Computed values

Task: estimate the r2SCAN result for monoclinic Cm(OH)2Br (space group P21/m, monoclinic).
Answer: E above hull 0.0 meV atom⁻¹, E_coh 4.67 eV per atom, density 7.49 g cm⁻³, net magnetic moment 0.00 μB per formula unit and formation energy with SOC -2.075 eV per atom